{"formula": "ordered Ba0.25Sr0.75Si2", "sg": "P-3m1", "xc": "HSE06 hybrid DFT", "remark": "doubtful: it includes the strain energy of another functional's geometry", "energy of mixing from BaSi2 and SrSi2 in the P-3m1 structure [meV/atom]": 2.152}